First-principles data

Hf2 N2 Se1 (space group P-3m1)
functional: r2SCAN
median energy of optical excitations: 5.855 eV
E − E(P63/mmc): 14.30 meV per atom

Cd1 Hg2 Mg1 Se4 (space group P-1), ε_biax = +2.4% in the (010) plane, all other strains zero
functional: r2SCAN
mean NN distance: 2.533 Å
distance from mercury to the closest atom in its first coordination shell: 2.495 Å
longest Hg bond length in the first coordination shell: 2.500 Å

Ge1 O4 Ti1 (space group I-4m2)
functional: HSE06
remark: doubtful: it includes the strain energy of another functional's geometry
formation enthalpy: -2.45 eV/atom

Al6 Cr1 Hf1 (space group P4/mmm), 120° spin spiral
functional: PBEsol
average volume per atom: 15.5 Å^3/atom